Calculated properties

- Al3Ru2 [I4/mmm, No. 139], free-standing 1.43 nm thick (001) film, 10-atomic-layer slab, Al-terminated on both sides, unrelaxed spacing of 1.26 Å to the subsurface Ru layer: PBEsol on rescaled r2SCAN geometries (remark: not checked against measurements) energy per atom relative to the bulk crystal at 0 K 0.169 eV per atom, surface excess energy based on nominal area at 0 K 1.43 J m⁻²
- aqueous-phase reaction in which HO2⁻ oxidizes the Ge-Ge bond of the germanium model cluster Ge(OH)2F-GeH3, stepwise oxidative pathway, 1 M etchant, 3 added explicit waters: PBE0-D3(BJ)/SMD//B3LYP-D4 (remark: this method missed its lab check; the change with temperature is unreliable; ωB97M-V's barriers for Ge and SiGe are far above those from measured etch rates) common logarithm of the transition-state theory (TST) rate per bond per second in 1 molar etchant at 80 °C 3.7
- single Mn atom adsorbed on bare Si(100) in the p(2×2) asymmetric-dimer reconstruction: r2SCAN+rVV10 (remark: this method missed its lab check on metal adatoms; the adatom is metastable, as it's lower once it enters or rearranges the surface; functionals disagree on its spin) adatom adsorption energy, E_ads = E(slab+atom) − E(slab) − E(atom) -3.006 eV
- amorphous SiO2 (4.1 OH/nm²), etch step (*O)3SiF + HF(g) + NH3(g) → (*O)2SiF2 + *OH + NH3(g) (HF breaking the Si-O back bond, with NH3 as the proton's relay), initial bond lengths at one Si site: Si–F 1.59 Å, Si–O 1.60, 1.63, 1.63 Å, cell area 1.45 nm²: transition-state theory on ωB97M-V//r2SCAN+rVV10 with a CCSD(T) cluster correction (remark: r2SCAN+rVV10 missed its lab check on barriers; one patch of a glass that a learned potential made; one site of one small amorphous model; the reference surface relaxed to a lower form; the surface is metastable, as it has a lower form) log10 of the kinetic constant in s⁻¹ for the adsorbed molecule passing over the barrier at 25 °C 4.7, log10 of the kinetic constant in s⁻¹ for the adsorbed molecule passing over the barrier at 250 °C 8.4, log10 of the kinetic constant in s⁻¹ for the adsorbed molecule passing over the barrier at 600 °C 10.4
- Cr(C2H3O2)(OH)(H2O)4⁺ (aq), octahedral, quartet, ligand bound by 1 carboxyl O; ligand, in any protonation state: acetate: ωB97M-V/SMD//B3LYP-D4 with no outer waters Cr–O(carboxyl) Wiberg bond index 0.45, WBI of the Cr–O(hydroxide) bond 0.68, WBI_min(Cr–OH2) 0.24, maximum Cr–OH₂ Wiberg bond index 0.35
- clean AlN(11-20) slab, reaction B(C2H5)3(g) → B(C2H5)2* + C2H5* (dissociative adsorption; B(C2H5)2 goes to the N atom and C2H5 to the Al atom) at two bonded surface atoms (bare Al and bare N), simulation cell of area 1.07 nm²: r2SCAN+rVV10 saddle-point distance R(B···N) of the bond formed in the reaction 1.51 angstrom, saddle-point distance R(C···Al) of the bond formed in the reaction 2.05 angstrom, TS bond length of the scissile B-C bond 2.27 angstrom, lower limit for the imaginary reaction-coordinate frequency of the activated complex 270 cm-1
- interphase-boundary diffusion of F along coincidence-matched Ir(111)/Ta-terminated WC-prototype TaN(0001), 16:13 coincidence cell, rotation angle 13.9°, TaN strained by 2.7% and 2.7%: PBEsol (remark: the same calculation in r2SCAN missed its lab check; an idealized interface) migration activation energy Em of the F interstitial along [-101] 3.54 eV, migration activation energy Em of the F interstitial along [1-21] 3.54 eV
- Zr(CH3CH(CH2)CH3)I3 adsorbed on Al-terminated D023-ZrAl3(110): rev-vdW-DF2 Bader charge on the adsorbate (net) -1.32 e, adsorption-induced work function change at a coverage of one adsorbate per 1.47 nm² -0.11 eV, upper end of the adsorbate's harmonic vibrational spectrum 2994 cm-1